According to r2SCAN, Ba<sub>6</sub>In<sub>2</sub>O (space group R-3, rhombohedral) (remark: the magnetic order is undecided) has a magnetic moment per atom of 0.10 μ_B/atom.
According to r2SCAN, CaNiZn (space group P-62m, hexagonal) has a crystal density of 5.06 g/cm^3, an energy above the convex hull of competing phases of 84 meV/atom, an atomization energy per atom of 2.90 eV atom⁻¹ and a total density of states (TDOS) at E<sub>F</sub> of 0.38 per eV per atom.
According to r2SCAN+rVV10, the (101) surface plane of Nd<sub>3</sub>TaO<sub>7</sub> (space group Cmcm, orthorhombic) (remark: may be polar) has an E<sub>surf</sub> of 1.46 J m-2.
At the HSE06 level, trigonal Li<sub>2</sub>ZrF<sub>6</sub> shows a theoretical min. direct gap of 9.06 eV.
At the HSE06 level, NbLi₆RbO₆ (space group No. 166) shows a formation energy from the elements of -2.20 eV atom⁻¹.
According to PBEsol, MgZr8 (space group I4/mmm) has a crystal density of 6.29 g/cm^3, an energy above the convex hull of competing phases of 33 meV/atom and a total density of states (TDOS) at E<sub>F</sub> of 1.13 per eV per atom.
At the r2SCAN level, PdAuTe<sub>4</sub> (space group P2/m, monoclinic) shows an RMS Fermi velocity v<sub>F</sub>,rms of 6.31 10⁵ m/s, an intraband plasma frequency for a-axis polarisation of 4.38 eV, a Drude plasma frequency for E ∥ b of 4.41 eV and an intraband plasma frequency for c-axis polarisation of 4.06 eV.
According to Boltzmann equation in the hybrid HSE06, Ag<sub>2</sub>CdSnSeS<sub>3</sub> (space group Pc, monoclinic) (temperature: 300) has a mean phonon thermal conductivity at room temperature from Boltzmann transport with the HSE06 hybrid functional of 1.07 W/m·K, a smallest eigenvalue of κ<sub>lat</sub> (HSE06, phonon BTE, T = 300 K) of 1.01 W/m·K, a κ<sub>L</sub> anisotropy (max/min) at room temperature from the HSE06 phonon BTE of 1.13, an average phonon linewidth-to-frequency ratio at room temperature from the Boltzmann transport equation with HSE06 of 4.46 % and an off-diagonal fraction κ<sub>OD</sub>/κ<sub>L</sub> at room temperature from phonon Boltzmann transport at the HSE06 level of 9.93 %.